{"formula": "monoclinic Ta5Cu(110) surface", "sg": "C2/m, no. 12", "case": "film 9.6 angstroms in thickness", "xc": "HSE", "E_vac − EF [eV]": 3.80}
{"formula": "hexagonal BaPtCu", "sg": "P-6m2, no. 187", "case": "lanthanum at the barium position (La_Ba), 1 out of 8", "xc": "DFT-LDA", "remark": "doubtful: it includes the strain energy of another functional's geometry", "substitutional energy [eV]": -0.64}
{"formula": "monoclinic B3NPAs", "sg": "Cm, no. 8", "xc": "r2SCAN+D4", "electronic density of states near the Fermi level (within about 0.2 eV) [states/eV per atom]": 0.074}
{"formula": "Y4AlS3", "sg": "Cmmm", "case": "O substituting for S (site 2 of 2), 1 in 12", "xc": "HISS", "electronic density of states near the Fermi level (within about 0.4 eV) [states/eV per atom]": 0.283}
{"formula": "monoclinic MoReS3Se", "sg": "Cm, no. 8", "xc": "HSE06+D3(BJ)", "electronic density of states near the Fermi level (within about 0.2 eV) [states/eV per atom]": 0.346}
{"formula": "ZrAgZn2", "sg": "Cmcm", "xc": "r²SCAN", "electronic density of states near the Fermi level (within about 0.4 eV) [states/eV per atom]": 0.474}
{"formula": "Au2In", "sg": "I4/mcm", "case": "(101) surface, 11.4 Å film", "xc": "HSE12s", "E_vac − EF [eV]": 4.57}
{"formula": "tetragonal VOF", "sg": "P41212, no. 92", "case": "neutral vanadium monovacancy (v_V), supercell of 24 atoms", "xc": "revPBE0", "calculated largest gap near EF [eV]": 2.469, "calculated HOMO-LUMO energy gap ΔEHL [eV]": 2.469, "net μ_spin per cell [μ_B]": 11, "largest local spin magnetic moment μ_spin [μ_B]": 1.632}
{"formula": "hexagonal InGa4Bi(11-20) surface", "sg": "P6/mmm, no. 191", "case": "film 9.5 angstroms in thickness", "xc": "vdW-DF3-opt2", "remark": "doubtful: it includes the strain energy of another functional's geometry", "surface energy per unit area [J m⁻²]": 0.50}
{"formula": "tetragonal ordered Ba0.5Sr0.5RuO3(100) surface", "sg": "I-42m, no. 121", "case": "film 11.1 angstroms in thickness", "xc": "HSE", "largest local spin magnetic moment μ_spin [μ_B]": 1.214}
{"formula": "TaW5Mo4", "sg": "P4/mmm", "xc": "EAM (force field)", "lowest ω_opt(Γ) (< 0 if imaginary) [cm-1]": 57.56}
{"formula": "hexagonal Mn7P4", "sg": "P-6m2, no. 187", "xc": "GGA-PBEsol", "electronic density of states near the Fermi level (within about 0.4 eV) [states/eV per atom]": 0.831, "spin polarisation near the Fermi level [%]": 1.03, "largest local spin magnetic moment μ_spin [μ_B]": 3.410}
{"formula": "Pt2NiCu3", "sg": "I41/amd", "case": "(001) surface, 16.5 Å film", "xc": "r2SCAN+rVV10", "E_vac − EF [eV]": 5.35}
{"formula": "cubic ZrCoNiSn(110) surface", "sg": "F-43m, no. 216", "case": "film 4.4 angstroms in thickness", "xc": "GGA-PBEsol", "surface energy per unit area [J m⁻²]": 1.59}
{"formula": "tetragonal VPtPd6", "sg": "P4/mmm, no. 123", "xc": "GGA-PBEsol", "electronic density of states near the Fermi level (within about 0.4 eV) [states/eV per atom]": 1.133, "spin polarisation near the Fermi level [%]": 7.29, "largest local spin magnetic moment μ_spin [μ_B]": 0.405}
{"formula": "WPt6Cu", "sg": "P4/mmm", "case": "Au substituting for Cu, 1 in 4", "xc": "r2SCAN+rVV10", "substitutional energy [eV]": 0.66}